Within r²SCAN, AgPd5Cd2 in I4/mmm (remark: doubtful: the cell and its end members may not have kept one structure) is found to have a ΔH_mix relative to Ag3Cd (Pm-3m) and Pd3Cd (Pm-3m) of -39.89 meV atom⁻¹.
Ag3Pd3Cd2 in Fmmm was studied in MS2 (remark: doubtful: it includes the strain energy of another functional's geometry), where its ΔH_mix relative to Ag3Cd (Pm-3m) and Pd3Cd (Pm-3m) equals -78.05 meV atom⁻¹.